Simulation summary

Calculations on Ba₂AgCuSe₂F₂ (P4̄m2) with GW (G₀W₀@r²SCAN) yield a spectral weight of the quasiparticle peak at the VBM of 0.74 and a Z_CBM of 0.81. With GW (G₀W₀@r²SCAN), we obtain for Sr2Cu2ZnO2S2 (I4/mmm) a spectral weight of the quasiparticle peak at the VBM of 0.73 and a Z_CBM of 0.81. Calculations on CaCuAs (P63/mmc) with GW (G₀W₀@HSE06) yield a spectral weight of the quasiparticle peak at the VBM of 0.78 and a Z_CBM of 0.79. Calculations on Ag₂SnTeS₂ (Imm2) with GW (G₀W₀@r²SCAN) yield a spectral weight of the quasiparticle peak at the VBM of 0.73 and a Z_CBM of 0.77.